First-principles data

According to r2SCAN+rVV10, the reaction SbCl3(g) → SbCl2* + Cl* (dissociative adsorption) at the two atoms of one dimer (bare Ge and bare Ge) on otherwise H-terminated Ge(001)-(2×1) (2.56 nm² cell) has an interatomic distance of the newly created Sb-Ge bond in the reaction product of 2.66 angstrom and an interatomic distance of the newly created Cl-Ge bond in the reaction product of 2.20 angstrom.